Sn2P2O7 (space group P-1) by r2SCAN+rVV10 => mean Bader charge on tin atoms 1.52 e, mean Bader charge on phosphorus atoms 3.88 e, mean Bader charge on oxygen atoms -1.54 e
La3Ni2Sn2 (space group Immm) by r2SCAN meta-GGA => mean Bader charge on lanthanum atoms 1.38 e, mean Bader charge on nickel atoms -0.80 e, mean Bader charge on tin atoms -1.27 e
Sr2ZrRh4Sb3 (space group P-4m2) by r2SCAN meta-GGA => mean Bader charge on strontium atoms 1.38 e, mean Bader charge on zirconium atoms 1.45 e, mean Bader charge on rhodium atoms -0.93 e, mean Bader charge on antimony atoms -0.16 e
Ag3Cu2Se4 (space group P-1) by r2SCAN meta-GGA => mean Bader charge on silver atoms 0.37 e, mean Bader charge on copper atoms 0.45 e, mean Bader charge on selenium atoms -0.50 e
Zn3Ga3Sn (space group P63/mmc) by r2SCAN meta-GGA => mean Bader charge on zinc atoms 0.01 e, mean Bader charge on gallium atoms -0.04 e, mean Bader charge on tin atoms 0.10 e
Na4UMo4O16 (space group I41/a) by r2SCAN+U => mean Bader charge on sodium atoms 0.90 e, mean Bader charge on uranium atoms 2.77 e, mean Bader charge on molybdenum atoms 2.77 e, mean Bader charge on oxygen atoms -1.09 e
LaNi (space group Pnma) by r2SCAN meta-GGA => mean Bader charge on lanthanum atoms 1.11 e, mean Bader charge on nickel atoms -1.11 e
Ge3MoF9 (space group Cc) by r2SCAN+U => mean Bader charge on germanium atoms 1.54 e, mean Bader charge on molybdenum atoms 2.19 e, mean Bader charge on fluorine atoms -0.76 e
K3MnO4 (space group P213) by r2SCAN+U => mean Bader charge on potassium atoms 0.85 e, mean Bader charge on manganese atoms 1.92 e, mean Bader charge on oxygen atoms -1.12 e
Rb2CeI4Br2 (space group C2/m) by r2SCAN+rVV10 => mean Bader charge on rubidium atoms 0.86 e, mean Bader charge on cerium atoms 1.91 e, mean Bader charge on iodine atoms -0.59 e, mean Bader charge on bromine atoms -0.63 e
Mg3Au2Ga4 (space group C2/m) by r2SCAN meta-GGA => mean Bader charge on magnesium atoms 1.61 e, mean Bader charge on gold atoms -1.74 e, mean Bader charge on gallium atoms -0.34 e
C12H12BiI3N2 (space group P-1) by r2SCAN+rVV10 => mean Bader charge on nitrogen atoms -1.37 e, mean Bader charge on hydrogen atoms 0.07 e, mean Bader charge on carbon atoms 0.17 e, mean Bader charge on bismuth atoms 1.38 e, mean Bader charge on iodine atoms -0.49 e
LaCu4Zn2 (space group I4/mmm) by r2SCAN meta-GGA => mean Bader charge on lanthanum atoms 1.39 e, mean Bader charge on copper atoms -0.37 e, mean Bader charge on zinc atoms 0.05 e
BaRuIrP2 (space group I-4m2) by r2SCAN meta-GGA => mean Bader charge on barium atoms 1.35 e, mean Bader charge on ruthenium atoms -0.02 e, mean Bader charge on iridium atoms -0.49 e, mean Bader charge on phosphorus atoms -0.42 e
Hf5TaC4 (space group C2/m) by r2SCAN meta-GGA => mean Bader charge on hafnium atoms 1.37 e, mean Bader charge on tantalum atoms 1.94 e, mean Bader charge on carbon atoms -2.19 e
SrPd3P2 (space group C2/m) by r2SCAN meta-GGA => mean Bader charge on strontium atoms 1.40 e, mean Bader charge on palladium atoms -0.18 e, mean Bader charge on phosphorus atoms -0.44 e
Tl2TbBiSe4 (space group P2/m) by r2SCAN+rVV10 => mean Bader charge on thallium atoms 0.56 e, mean Bader charge on terbium atoms 1.87 e, mean Bader charge on bismuth atoms 1.17 e, mean Bader charge on selenium atoms -1.04 e
Nb5Ru6In (space group P2/m) by r2SCAN meta-GGA => mean Bader charge on niobium atoms 1.19 e, mean Bader charge on ruthenium atoms -1.05 e, mean Bader charge on indium atoms 0.34 e
TaPdPt3 (space group C2/c) by r2SCAN meta-GGA => mean Bader charge on tantalum atoms 1.80 e, mean Bader charge on palladium atoms -0.18 e, mean Bader charge on platinum atoms -0.54 e
RuSbTe (space group Pmn21) by r2SCAN meta-GGA => mean Bader charge on ruthenium atoms -0.27 e, mean Bader charge on antimony atoms 0.31 e, mean Bader charge on tellurium atoms -0.04 e
La3Y (space group I4/mmm) by r2SCAN meta-GGA => mean Bader charge on lanthanum atoms -0.05 e, mean Bader charge on yttrium atoms 0.16 e
MgTiSn4 (space group I4/mcm) by r2SCAN meta-GGA => mean Bader charge on magnesium atoms 1.53 e, mean Bader charge on titanium atoms 0.94 e, mean Bader charge on tin atoms -0.62 e
NaRaY(BO3)2 (space group R-3) by r2SCAN meta-GGA => mean Bader charge on sodium atoms 0.89 e, mean Bader charge on radium atoms 1.66 e, mean Bader charge on yttrium atoms 2.28 e, mean Bader charge on boron atoms 2.40 e, mean Bader charge on oxygen atoms -1.61 e
CuCoF5 (space group C2/c) by r2SCAN+U => mean Bader charge on copper atoms 1.46 e, mean Bader charge on cobalt atoms 2.03 e, mean Bader charge on fluorine atoms -0.70 e